amorphous Al2O3 with 7.2 OH/nm², reaction [C2H5O]* + MoCl5 → Cl* + [C2H5O]MoCl4 at a full inhibitor layer of ethanol (bound by EtOH + OH* → C2H5O* + H2O; 5.4 per nm²), less one molecule per cell,, 1.11 nm² surface unit cell; HSE06-D3(BJ)//r²SCAN+rVV10 (remark: not checked against measurements; one patch of a glass that a learned potential made; the slab has a lower form); overall reaction energy, separated reactants to separated products 0.14 eV
amorphous indium gallium oxide with an atomic In:Ga ratio of 1:5, O atom (bonded to 1 In and 3 Ga at 1.86 to 2.28 Å), pristine, quenched model 2; r²SCAN (remark: such values missed their lab check; a learned potential made the glass); ¹⁷O quadrupolar coupling constant C_Q -3.14 MHz; asymmetry parameter of the nuclear quadrupole interaction 0.78
CH3NC(CH3)(O)NCH3 on Co(0001); r²SCAN+rVV10//rev-vdW-DF2 (remark: the same calculation in rev-vdW-DF2 missed its lab check); formation energy with CH4(g), NH3(g), H2O(g) and H2(g) as reference species 4.59 eV
amorphous indium zinc oxide with an atomic In:Zn ratio of 2:1, O atom (bonded to 1 In and 3 Zn; to 1 In and 2 Zn without the defect; 3.68 Å from the defect) at an O vacancy (charge +2; the missing O was bonded to 3 In and 1 Zn; nearest metals In at 2.1 Å, In at 2.2 Å, Zn at 2.3 Å, In at 2.7 Å and Zn at 3.2 Å); r²SCAN (remark: such values missed their lab check; a learned potential made the glass; includes a lasting rearrangement of the glass); ¹⁷O quadrupolar coupling constant C_Q 3.09 MHz; asymmetry parameter of the nuclear quadrupole interaction 0.46
Si3H8* dissociation to SiH3SiH2SiH2* + H* over Si-precovered, Si-terminated tetragonal MoSi2(112) (16.9 adatoms/nm²), 1.24 nm² surface supercell; rev-vdW-DF2 (remark: not checked against measurements; the surface itself rearranges; the layer rearranges into a lower form than its reference; the layer has a lower arrangement that the search missed); reaction energy with each species adsorbed separately -1.29 eV
amorphous InGaZnO4, In atom (with a share of the trapped electrons; neighbours O at 2.13, 2.19, 2.20 and 2.51 Å; nearest metal Zn at 2.75 Å; 3.85 Å from the defect) at an O vacancy holding one H (charge -1; as H on metal; the missing O was bonded to 1 Ga and 2 Zn; nearest metals Ga at 1.7 Å, Zn at 1.9 Å, Zn at 2.1 Å, Ga at 3.2 Å and Ga at 3.6 Å); r²SCAN (remark: a learned potential made the glass; it may ionize in a larger cell; metals trap two of the electrons, and in HSE06 such forms are almost never as stable as charge +1); gain ΔN_s in sphere-integrated s-state occupation, referenced to the same atom in the defect-free system 0.17
alpha-quartz SiO2, Se dopant on an O site, charge +1, spin 1/2, about C1 symmetry, nucleus: O with 2 Si at 1.58 to 1.62 Å, 3.12 Å from the atom with the most spin; HSE06; ¹⁷O isotropic hyperfine coupling constant -1.99 MHz; anisotropic ¹⁷O hyperfine coupling constant b (A∥ = a + 2b) -3.99 MHz; ¹⁷O quadrupole coupling constant -5.32 MHz; nuclear quadrupole coupling asymmetry η 0.29; site spin magnetisation (Voronoi-cell integration) 0.023 electrons; site-projected net spin of p character (PAW sphere) 0.018 electrons
amorphous MoO3 with 4.1 OH per nm² (a model of molybdenum's native oxide), MoO2Br2 adsorbed, 1.46 nm² cell; transition-state theory on rev-vdW-DF2//r²SCAN+rVV10 (remark: not checked against measurements; one patch of a glass that a learned potential made); Arrhenius activation energy E_a,des for desorption of the intact molecule, T = 250 °C 0.69 eV; log10 of the molecular desorption rate constant in s⁻¹ at 150 °C 9.5; log10 of the molecular desorption rate constant in s⁻¹ at 250 °C 11.1; log10 of the molecular desorption rate constant in s⁻¹ at 350 °C 12.2; log10 of the molecular desorption rate constant in s⁻¹ at 450 °C 12.9
HfO2:Y (6.25 cat%) in the monoclinic P21/c phase with compensating V_O on 1.56% of sites, polar-phase (001) in-plane lattice, ε_∥ = +2%, this phase in its lowest-energy epitaxial orientation, single quasirandom Hf30Y2O63 supercell; r²SCAN+rVV10 (remark: not checked against measurements); shortest pseudocubic lattice parameter 5.133 Å; intermediate pseudocubic lattice constant 5.135 Å; pseudocubic long-axis length 5.350 Å
TaAs in I41md; RPBE on rescaled r²SCAN geometries (remark: not checked against measurements); bulk ballistic G/A along [100] (T = 300 K) 0.0405 ×10¹⁵ S/m²
a-In–Ga–Zn–O with cation ratio In:Ga:Zn = 10:1:1, O atom (bonded to 4 In at 2.15 to 2.20 Å), pristine, quenched model 4; r²SCAN (remark: such values missed their lab check; a learned potential made the glass); ¹⁷O quadrupolar coupling constant C_Q 1.48 MHz; asymmetry parameter of the nuclear quadrupole interaction 0.42
zinc-blende SiC, C-vacancy-assisted migration of C-site B, path: the lowest for long-range travel, charge +1; r²SCAN (remark: not checked against measurements); E_m 5.57 eV; migration volume ΔV_m = ∂E_m/∂P 3.1 Å³; lowest slope of migration energy vs. tensile biaxial strain in the (001) plane among hop orientations -246 meV/%; biaxial strain sensitivity of the activation energy for migration, (001) plane, tension positive, signed maximum over orientations 299 meV/%; lowest (signed) strain coefficient of the migration energy among orientations, under uniaxial tension along [110] -198 meV/%; max. dE_m/dε over orientations (uniaxial stress ∥ [110], tensile ε > 0) 176 meV/%
Si, N-Zn pair (N_Si–Zn_Si), charge 0, spin 1/2, about Cs symmetry, nucleus: N with 3 Si at 1.90 Å, part of the defect, 4.1 Å from the atom with the most spin; PBEsol on HSE06 geometries; a_iso(¹⁴N) -0.07 MHz; nitrogen-14 anisotropic hyperfine parameter (A∥ − a)/2 0.45 MHz; ¹⁴N nuclear quadrupole coupling constant -1.93 MHz; site spin magnetisation (Voronoi-cell integration) 0.007 electrons
zinc-blende ZnSe in F-43m, Co on Zn's site; r²SCAN; cobalt Bader net charge at a total defect charge of 0 0.84 e; cobalt Bader net charge at a total defect charge of -1 0.54 e
GaP, O dopant on a P site, defect charge of +1; r²SCAN + T-matrix (remark: not checked against measurements; the defect's scattering is probably a little low; a weak resonance can come from the cell's size); resonant frequency of phonon–defect scattering 1.8 THz
gaseous CH2FCF3, name: 1,1,1,2-tetrafluoroethane; binary-encounter-Bethe (BEB) theory on Hartree-Fock orbitals with an ωB97M-V threshold (remark: its ionization threshold is unsure); maximum total electron-impact ionization cross section 7.23 Å²